Simulation summary

| Compound | Space group | Case | Theory | Remark | Smallest-magnitude principal value of the ⁶⁹Ga hyperfine tensor [MHz] | Gallium-69 hyperfine parameter along the principal axis of second-strongest coupling [MHz] | Largest-magnitude principal value of the ⁶⁹Ga hyperfine tensor [MHz] |
|---|---|---|---|---|---|---|---|
| wurtzite GaN | P63mc | B on Ga's site next to In on Ga's site, charge +1, spin 1/2, about C1 symmetry, nucleus: Ga with 4 N at 1.93 to 1.95 Å, 1.93 Å from the atom with the most spin, the higher in isotropic coupling's size of 2 such | HSE06 | the isotropic part lacks core polarization | -97.9 | -98.5 | -100 |
| beta-Ga2O3 | C2/m | Sn on Ga's site next to a vacancy of Ga, charge 0, spin 1, on the Ga site with 4 O at a mean 1.84 Å and the Ga site with 4 O at a mean 1.84 Å, about C2h symmetry, nucleus: Ga with 4 O at 1.83 to 1.88 Å, 3.27 Å from the atom with the most spin, mean of 4 alike | HSE06 | the isotropic part lacks core polarization | -1.05 | -1.61 | -1.69 |